Within r²SCAN+rVV10, a C atom (in a molecule with no bond to the surface; bonded to 2 H, O and C; one of 4 alike) of intact adsorbed Si(OEt)4 on hydroxylated α-Al2O3 (0001) facet with bridge-bonded OH at a surface concentration of 15.3/nm² (adsorption density 0.73 nm⁻²) is found to have a length of the C–H bond of 1.09 Å, a length of the C–O bond of 1.45 Å, a carbon–carbon bond length of 1.51 Å and a Δz above the uppermost heavy atom of the adsorbate-free surface of 3.0 Å.
A C atom (bonded to 3 H and C; one of 2 alike) of intact adsorbed SiH3(NEt2) on hydroxylated (-111) surface of monoclinic HfO2 with 2.3 terminal and 2.3 bridging OH groups per nm² (adsorption density 0.76 nm⁻²) was studied in r²SCAN+rVV10, where its length of the C–H bond equals 1.09 Å, its carbon–carbon bond length equals 1.52 Å and its Δz above the uppermost heavy atom of the adsorbate-free surface equals 2.6 Å.
Within r²SCAN+rVV10, a C atom (in C9H21O3Ti; bonded to H, O and 2 C; one of 3 alike) of the adsorbed product of the step O-H* + Ti(OiPr)4 → O-Ti(OiPr)3* + iPrOH on surface-hydroxylated m-ZrO2(001) (7.5 OH_br/nm²) (adsorption density 0.93 nm⁻²) (remark: the product may have lower forms) is found to have a length of the C–H bond of 1.10 Å, a length of the C–O bond of 1.41 Å, a carbon–carbon bond length of 1.52 Å and a Δz above the uppermost heavy atom of the adsorbate-free surface of 2.8 Å.